HSE gives a hydrogen interstitial in O₄SiZr [I4₁/amd] (charge 0, spin 1/2, about C1 symmetry, nucleus: Zr with 8 O at 2.16 to 2.34 Å and 1 H at 2.53 Å, with the most spin) (remark: hardly checked against measurements for such a metal; this charge is never the stable one; the orbital term is left out, and may be large; the isotropic part lacks core polarization) a ⁹¹Zr dipolar hyperfine term T (A∥ = a_iso + 2T) of 27.0 MHz.
GGA-PBEsol predicts that the band of the antisymmetric Si-C stretch of CH3 bonded to Si (mixed with the motion of the slab's own bonds; rock of CH3 bonded to Si; 2 modes per cell) at the reacting site before the step O-SiMe3* + ZrCl4 → O-ZrCl3* + SiMe3Cl (earlier: SiMe3(NMe2) binds at O-H and loses NMe2 as HNMe2) on Q³ α-cristobalite SiO₂(101) surface (4.9 SiOH nm⁻²) (A_cell = 1.6 nm²) (remark: such values missed their lab check in r2SCAN+rVV10; less sure, as it couples to atoms that were held) has an intensity-weighted band centre (harmonic) of 671 cm-1.
GGA-PBEsol predicts that intragranular diffusion of Ru in bulk Mo (remark: the same calculation in r2SCAN missed its lab check) has an E(substitutional Ru) − E(most stable Ru state there) of 0.00 eV and a relative energy of the substitutional Ru–vacancy pair on Mo sites, referenced to the most stable Ru state there of 2.63 eV.
rev-vdW-DF2 predicts that the band of the bend of NH bonded to two Hf and Mo (the higher in wavenumber of 2 such; one mode per cell) at the reacting site after the step N-H* + MoO2Cl2 → N-MoO2Cl* + HCl on amine-functionalized monoclinic HfO₂(001) (3.8 bridging NH₂ per nm², 3.8 bridging OH per nm²) (A_cell = 1.1 nm²) (remark: such values missed their lab check in r2SCAN+rVV10; the product may have lower forms) has a harmonic vibrational frequency of 852 cm-1.
optB86b-vdW on r2SCAN geometries predicts that silicon-site potassium in Si₂Ti [Cmcm] (lowest of the nonequivalent sites, elemental-reference or zero-vacancy-energy bounds for the rich limits, equilibrium with other compounds disregarded) (remark: not checked against measurements) has a K impurity formation energy in the Ti-rich limit, referenced to bulk K of 4.21 eV and a K impurity formation energy in the Si-rich limit, referenced to bulk K of 5.06 eV.
PBEsol on HSE06 geometries predicts that indium-site cadmium in bixbyite In₂O₃ (charge 0, spin 1/2, on the In site with 6 O at a mean 2.19 Å, about C2 symmetry, nucleus: In with 6 O at 2.13 to 2.20 Å, 4.14 Å from the atom with the most spin, mean of 2 alike) has a ¹¹⁵In nuclear quadrupole coupling constant of 147 MHz and a net spin within the atom's Voronoi cell of -0.001 electrons.
ωB97X-D3(BJ) predicts that gaseous GaMe3(thf)⁺ (doublet, cation of: trimethyl(tetrahydrofuran)gallium) has a zero-point vibrational energy of 6.153 eV.
r2SCAN+rVV10 gives the reaction O-H* + Si(NCO)4 → O-Si(NCO)3* + HNCO (first ligand exchange) on hydroxylated α-Al₂O₃(0001) surface bearing 15.3 bridging OH per nm² (lateral cell size 1.37 nm²) a calculated HOMO–LUMO gap of the thin slab before reaction (including surface states) of 4.96 eV and a calculated band gap of the thin slab after the reaction step (surface states included, any gas-phase product removed) of 4.92 eV.